Computed values

baddeleyite (ZrO2), Y-H pair (Y_Zr–H_i), charge state 0, C1 symmetry by DFT (r2SCAN) → length of the defect's H-O bond 0.975 Å, d(H···O) from the defect H to the closest acceptor it faces 1.943 Å, total spin moment m_spin 0 μ_B
InGaZnO4 (P2/m), interstitial H, Ga and Zn ordered in rows, charge +1, C1 but nearly Cs symmetry by HSE06 at r²SCAN's lattice → length of the defect's H-O bond 0.966 Å, d(H···O) from the defect H to the closest acceptor it faces 2.105 Å
β-Ga2O3, vacancy-H pair (V_Ga–H_i), Ga site with CN = 4, q = -1, Cs defect geometry by HSE06 at r²SCAN's lattice → length of the defect's H-O bond 0.970 Å, d(H···O) from the defect H to the closest acceptor it faces 2.171 Å
quartz (SiO2) (No. 154), Zr-H pair (Zr_Si–H_i), charge state +1, C1 symmetry by RPBE at r²SCAN's lattice → length of the defect's H-O bond 0.995 Å, d(H···O) from the defect H to the closest acceptor it faces 1.954 Å
α-Al2O3 (No. 167), Cl-H pair (Cl_O–H_i), charge state +2, C1 symmetry by RPBE at r²SCAN's lattice → length of the defect's H-O bond 0.995 Å, d(H···O) from the defect H to the closest acceptor it faces 1.699 Å
HfSiO4 (I41/amd), Si on Hf's site next to interstitial H, charge +1, C1 symmetry by HSE06 at r²SCAN's lattice → length of the defect's H-O bond 0.991 Å, d(H···O) from the defect H to the closest acceptor it faces 1.757 Å
wurtzite ZnO (No. 186), Li-H pair (Li_Zn–H_i), q = 0, C3v by PBEsol at r²SCAN's lattice → length of the defect's H-O bond 0.980 Å, d(H···O) from the defect H to the closest acceptor it faces 2.593 Å, mean separation of the defect's lithium atom from 3 neighbouring oxygen atoms 1.878 Å
HfO2 (Pca21), interstitial H, charge +1, C1 symmetry by DFT (r2SCAN) → length of the defect's H-O bond 0.974 Å, d(H···O) from the defect H to the closest acceptor it faces 1.967 Å, total spin moment m_spin 0 μ_B
ordered Hf0.5Zr0.5O2 (No. 7), Sr-H pair (Sr_Hf–H_i), C1-symmetric defect in the -1 charge state, polar orthorhombic host with alternating hafnium and zirconium (001) planes by PBEsol at r²SCAN's lattice → length of the defect's H-O bond 0.989 Å, d(H···O) from the defect H to the closest acceptor it faces 1.887 Å